Computed values

When LiCrB2O5(OH) (C2) is calculated with r2SCAN+U, the net magnetic moment μ is 0.18 Bohr magnetons per atom. We ran DFT-r2SCAN on cubic Y3WN5 (P-43m, cubic) and found that its cell volume per atom is 15.2 Å3/atom. We ran DFT-r2SCAN on YWN3 (Cc) and found that its cell volume per atom is 19.9 Å3/atom. When rhombohedral Mn2Co2Si (R-3m, rhombohedral) is calculated with DFT-r2SCAN, the maximum magnetic moment on an individual atom is 3.12 μB, the saturation magnetization is 0.00 T, the unsigned degree of spin polarisation at EF is 0.00 % and the energy of the lowest non-ferromagnetic order relative to the ferromagnetic state is -49 meV per magnetic atom. When triclinic (C6H16O3N2)Cl2·H2O (P1, triclinic) is calculated with derived from diffusion Monte Carlo on cohesion (with LDA's fixed nodes) and from the RPA on formation and cohesion (on r2SCAN's orbitals), the RPA underestimation of the cohesive energy is 0.23 eV per atom. We ran DFT-r2SCAN on monoclinic MgAl2Se4 (C2/m, monoclinic) and found that its net magnetic moment μ is 0.00 Bohr magnetons per atom. When tetragonal NaLaRu4As4 (P4mm, tetragonal) is calculated with DFT-r2SCAN, the theoretical E_gap is 0.00 eV. When trigonal Hf2NbFe (P-3m1, trigonal) is calculated with DFT-r2SCAN, the formation energy per atom is -0.04 eV per atom. We ran DFT-r2SCAN on orthorhombic NbSnSb (Fmmm, orthorhombic) and found that its modulus of elasticity in shear is 74 GPa and its E is 182 GPa. When Ba2Bi2OSe4 (P21/m) is calculated with DFT-r2SCAN, the formation energy per atom is -1.47 eV per atom. When monoclinic cobalt metaborate (C2/c, monoclinic) is calculated with r2SCAN+U, the bulk modulus B0 is 195 GPa. We ran DFT-r2SCAN on orthorhombic ZnAl2SiO6 (Aem2, orthorhombic) and found that its theoretical E_gap is 4.72 eV. We ran DFT-r2SCAN on Mn2IrPd2 (Cmmm) and found that its modulus of elasticity in shear is 78 GPa and its E is 203 GPa. When monoclinic PtTi2Te4 (Cm, monoclinic) is calculated with r2SCAN+rVV10, the crystallographic density Dx is 7.52 g/cm³, the decomposition energy ΔEd (compound minus competing phases) is 128 meV per atom, the cohesive energy is 4.38 eV per atom and the DOS at EF is 0.37 per eV per atom. When rhombohedral Sb2TeSe2 (R3m, rhombohedral) is calculated with r2SCAN+rVV10, the crystallographic density Dx is 6.05 g/cm³, the decomposition energy ΔEd (compound minus competing phases) is 9 meV per atom and the cohesive energy is 2.93 eV per atom. When monoclinic La2MgGeO6 (Cc, monoclinic) is calculated with DFT-r2SCAN, the theoretical E_gap is 4.24 eV.